First-principles data

According to PBE+D3(BJ), ScTaO2Te2 in P3m1 has an E_f of -1.6 eV atom⁻¹.
According to PBEsol, Li3Co2ZnO6 in C2/m has an E_f of -1.6 eV atom⁻¹.
According to PBE+U, MnFeIr2O6 in C2/m has an E_f of -1.1 eV atom⁻¹.
According to PBEsol, Ag4NBr in P-43m has an E_f of 0.5 eV atom⁻¹.
At the PBEsol level, EuHfO2S in P4/mmm shows an E_f of -2.8 eV atom⁻¹.
According to PBE+D3(BJ), NaLuBiI in P4/mmm has an E_f of -1.0 eV atom⁻¹.
According to SevenNet-0 (machine-learned potential), Fe8CuNi3 in P-3m1 has an E_f of 0.0 eV atom⁻¹.
At the MS2 level, ordered In0.75Ga0.25 in Fm-3m (remark: doubtful: it includes the strain energy of another functional's geometry) shows an E_f of 0.1 eV atom⁻¹.